At the DSH level, tetragonal Ga1 Na1 Se2 (space group I$\bar{4}$2d, No. 122) shows a calculated band gap of 3.6 eV.

According to AM05, triclinic ordered Cs$_{0.75}$Rb$_{0.25}$AsH (space group P1, No. 1) (at 1 GPa) has a calculated smallest direct gap of 0.633 eV.